Simulation summary

formula & symmetry & case & functional & result \\
\hline
tetragonal AgZn8 & I4/mmm, no. 139 & - & r2SCAN & calculated band gap 0.00 eV \\
rhombohedral F6GaTl & R-3, no. 148 & under biaxial strain of +3% in the (0001) plane, other dimensions fixed & r2SCAN & mean electron effective mass 0.57 electron masses \\
trigonal IO6ScSi & P312, no. 149 & - & M05 & calculated smallest direct gap 3.747 eV; median energy of the optical transitions 7.363 eV \\
NiRu & Pm-3m & - & mBEEF & volume 11.9 Å³ per atom \\